Simulation summary

With PBEsol+D3(BJ), we obtain for the La-Cu-Al-Ga compound LaCuAl2Ga in I4mm (-3% (001) biaxial strain) a density of states within about 0.2 eV of the Fermi level of 0.248 states/eV per atom, an energy relative to the unstrained cell of 14.27 meV/atom and a mean in-plane stress, positive in tension of -4.370 GPa.
With PBEsol, we obtain for the Rh-Sn-Pb compound Rh10SnPb in C2/m (under uniaxial strain of +2% in the [100] direction, other dimensions fixed) a density of states within about 0.4 eV of the Fermi level of 1.277 states/eV per atom, an energy relative to the unstrained cell of 6.335 meV/atom and a uniaxial stress, positive in tension of 6.550 GPa.